Simulation summary

Compound; Symmetry; Functional; Remark; Total-energy difference E − E_P3121 [meV/atom]
cubic selenium; #221; PBEsol; doubtful: it includes the strain energy of another functional's geometry; 95.56
cubic beryllium fluoride; #225; PBEsol; -; 827.6